Simulation summary

At the LAK + defect scattering theory level, the aluminum vacancy paired with the carbon interstitial in intermetallic Zr3Al (Pm-3m) (remark: not checked against measurements; probably only metastable against splitting into two defects) shows a residual resistivity in the dilute limit of 25.5 μΩ cm per at.%.
According to RPBE + defect scattering theory, O at a vacancy of Ni near Ni on Al's site in Ni5Al3 (Cmmm) (replacing one 4j Al atom, with the a axis shorter than b) (remark: not checked against measurements; probably only metastable against splitting into two defects) has a residual resistivity in the dilute limit (averaged over directions) of 40.4 μΩ cm per at.%.
At the LAK + defect scattering theory level, nitrogen displaced off-center from the silicon lattice site in niobium silicide (NbSi2) (P6222) (remark: not checked against measurements) shows a residual resistivity in the dilute limit (averaged over directions) of 74.7 μΩ cm per at.%.
According to r²SCAN + defect scattering theory, interstitial B next to a vacancy of V in VSi2 (P6222) (in a hole beside the vacant site) (remark: not checked against measurements; only the initial slope, as a whole at.% may add far less) has a residual resistivity in the dilute limit (averaged over directions) of 87.8 μΩ cm per at.%, a residual resistivity in the dilute limit (along a) of 110 μΩ cm per at.% and a residual resistivity in the dilute limit (along c) of 43.8 μΩ cm per at.%.
According to PBEsol + defect scattering theory, an aluminum vacancy paired with the fluorine interstitial in Al (Fm-3m) has a residual resistivity in the dilute limit of 3.39 μΩ cm per at.%.
According to RPBE + defect scattering theory, N at a vacancy of W near W on Si's site in tungsten silicide (W5Si3) (I4/mcm) (replacing one 8h Si atom) (remark: not checked against measurements; spin-orbit coupling would change it) has a residual resistivity in the dilute limit (averaged over directions) of 89.6 μΩ cm per at.%.